Simulation summary

With r2SCAN meta-GGA, we obtain for InRh₂Ca (space group P4/mmm, no. 123) a cell volume per atom of 18 Å^3/atom. With r2SCAN+rVV10, we obtain for AgTlI₂ (space group I4/mcm, no. 140) a Tl 6s electron count per atom (filled states) of 1.9, a centre of gravity of the occupied Tl 6s states with respect to the top of the valence band of -4.42 eV, a Tl 6p electron count per atom (filled states) of 1.0, an Ag 4d electron count per atom (filled states) of 9.9, a centre of gravity of the occupied Ag 4d states with respect to the top of the valence band of -2.85 eV and an I 5p electron count per atom (filled states) of 5.3. Calculations on PtPd₃B₂ (space group Pm, no. 6) with r2SCAN meta-GGA yield an elastic constant C46 of 3.1 GPa. With r2SCAN meta-GGA, we obtain for AlZnAg₂ (space group P4/mmm, no. 123) an imaginary part of the interband dielectric function at 3 eV of 13 and an imaginary part of the interband dielectric function at 5 eV of 2.2. Calculations on Ag₃CuZr₈ (space group P4/mmm, no. 123) with r2SCAN meta-GGA yield a ⟨q_Bader⟩(Cu) of -1.28 e and a ⟨q_Bader⟩(Ag) of -1.18 e. Calculations on Sn₄In (space group Cmmm, no. 65) with r2SCAN meta-GGA yield an In-5s N(EF) per eV per In atom of 0.075, an In-5p N(EF) per eV per In atom of 0.42, a Sn-5s N(EF) per eV per Sn atom of 0.076 and a Sn-5p N(EF) per eV per Sn atom of 0.38. Calculations on Fe₄Ba₂CP₃ (space group Amm2, no. 38) with r2SCAN meta-GGA yield an EFG Vzz (Fe) of 2.49 ×10²¹ V/m², a η of the EFG at Fe of 0.25, an EFG Vzz (C) of 2.22 ×10²¹ V/m² and a η of the EFG at C of 0.15. Calculations on Cs4P2Se6·4H2O (space group Pnnm) with r2SCAN meta-GGA yield a r2SCAN-calculated gap in the absence of spin-orbit effects of 2.11 eV. With r2SCAN meta-GGA, we obtain for Sc₄PS₄ (space group I4/m, no. 87) a L* (CIELAB colour) of 61, an a* (CIELAB colour) of -2, a CIELAB b* of -4 and a C* of 4. Calculations on Al₅Cu₄Ca₂ (space group Fmmm, no. 69) with r2SCAN meta-GGA yield a Cu quadrupolar coupling constant CQ (absolute value) of 9.91 MHz and a max. NQR freq. (Cu) of 5.21 MHz. With r2SCAN+rVV10, we obtain for C₁₉H₁₁NO₂RuS (space group P1̄, no. 2) a me* (DOS) of 5.7 mₑ, a CB effective density of states at 300 K of 3.4e+20 cm⁻³, a spacing of the two lowest CBs of 0.01 eV, a hole effective mass of 13 mₑ, a hole density-of-states effective mass of 9.6 mₑ and an effective density of states in the valence band at 300 K of 7.4e+20 cm⁻³. Calculations on C₄H₁₄I₆N₂Pb (space group P2₁/c, no. 14) with r2SCAN + SOC yield a valence-band spin splitting of 0.00 meV, a spin-splitting coefficient αVB of 0.00 eV Å, a conduction-band spin splitting Δc of 0.00 meV and a conduction band spin splitting parameter αc of 0.00 eV Å. Calculations on SnTeSe₄ (space group P2/m, no. 10) with r2SCAN+rVV10 yield an elastic constant C46 of -3.4 GPa. Calculations on Ag7SbSe6 (space group R3) with r2SCAN meta-GGA yield a Se 4p-band center vs. EF (occupied states) of -2.69 eV. With r2SCAN meta-GGA, we obtain for Ga₂RhNb (space group P4/mmm, no. 123) a cell volume per atom of 15 Å^3/atom. Calculations on RbS₂ (space group I4̄2d, no. 122) with r2SCAN+rVV10 yield a ⟨q_Bader⟩(Rb) of 0.82 e and a ⟨q_Bader⟩(S) of -0.41 e.